Calculated properties

Compound & Symmetry & Case & Method & Remark & γ_surf [J/m2] \\
\hline
NiTa3S6 & P6322, #182 & (0001) surface plane & r2SCAN & - & 0.5 \\
Ba2PdGe & P21/m, #11 & (101) surface plane & PBEsol & - & 0.5 \\
YOsIr & Imma & (001) surface & r2SCAN & - & 2.2 \\
Sr3Cl2F4 & Amm2, #38 & (100) surface plane & r2SCAN+rVV10 & - & 0.6 \\
LiOH·H2O & C2221, #20 & (110) surface plane & r2SCAN+rVV10 & - & 0.4 \\
BiNiSe & Pmn21, #31 & (012) surface plane & r2SCAN+rVV10 & - & 0.7 \\
NaLaTa2O7 & Imma, #74 & (301) surface plane & PBEsol & may be polar & 1.3 \\
K8Ag8Mg8HfSn7O32 & P1, #1 & (100) surface plane & r2SCAN+rVV10 & may be polar & 1.0 \\
Cu2NS4 & Pca21, #29 & (010) surface plane & r2SCAN+rVV10 & - & 0.1 \\
In3Te2 & R-3m, #166 & (01-15) surface plane & RPBE & - & 0.1 \\
CdIn4As4Se & R3m & (11-23) surface & r2SCAN+rVV10 & - & 0.7 \\
Li2Zn3SnS6 & P-421m, #113 & (001) surface plane & r2SCAN & - & 0.5 \\
UO2(SO4) & P21/c, #14 & (100) surface plane & r2SCAN+rVV10 & - & 0.5 \\
Hf6Zn6N & Fd-3m, #227 & (311) surface plane & r2SCAN & - & 2.0 \\
TiPd3Zn2 & P2/m, #10 & (111) surface plane & r2SCAN & - & 1.3 \\
Cu2Ti5O12 & P-1, #2 & (2-10) surface plane & r2SCAN+U+rVV10 & - & 1.1 \\
TiS & P-6m2, #187 & (11-22) surface plane & r2SCAN & - & 1.6 \\
Ni3Al2Si3 & R-3m, #166 & (0001) surface plane, treated as non-magnetic & r2SCAN & - & 1.6 \\
MgTi3O7 & P-1, #2 & (011) surface plane & r2SCAN & - & 1.0 \\
AgHF2 & P4/mbm & (100) surface & r2SCAN & - & 0.3 \\
VMnP & P-62m, #189 & (122) surface plane & r2SCAN+rVV10 & - & 2.1 \\
Cs4KTiWO3F9 & Pm, #6 & (110) surface plane & r2SCAN & perhaps lowered by a distortion & 0.2 \\
Zr2GaSi3 & Pmma & (100) surface & r2SCAN & - & 1.6 \\
YBO3 & R-3c & (10-14) surface & r2SCAN & - & 0.9 \\
Ni11CuB12 & Cm, #8 & (42-1) surface plane, treated as non-magnetic & r2SCAN & - & 1.6 \\
TiV5C3 & C2/m, #12 & (20-1) surface plane & r2SCAN+rVV10 & - & 3.3 \\
Ca24PtSn3O32 & Pm-3m, #221 & (100) surface plane & r2SCAN & - & 0.8 \\
ErRh3Be2 & Imma, #74 & (211) surface plane & PBEsol & - & 2.2 \\
PtPbBi & F-43m, #216 & (331) surface plane & r2SCAN+rVV10 & - & 0.7 \\
Cs2(SH)(SeH) & P42/m, #84 & (102) surface plane & r2SCAN+rVV10 & - & 0.3 \\
Ca2Pd3Ag14 & R-3m, #166 & (10-14) surface plane & r2SCAN & - & 1.0 \\
Ti3BN & P21/m, #11 & (001) surface plane & r2SCAN & - & 2.0 \\